Calculated properties

At the r2SCAN+rVV10//rev-vdW-DF2 level, CH2OH* dissociation to CHOH* + H* at the (10-11) surface of ruthenium (remark: the same calculation in rev-vdW-DF2 missed its lab check) shows a forward activation barrier from the adsorbed reactant of 0.34 eV. At the r2SCAN+rVV10//rev-vdW-DF2 level, the formation of Mo(acac)* and acac* from Mo(acac)2* on Mo(321) (acac: acetylacetonate) (remark: the same calculation in rev-vdW-DF2 missed its lab check; an earlier saddle may be higher) shows a forward activation barrier from the adsorbed reactant of 0.33 eV.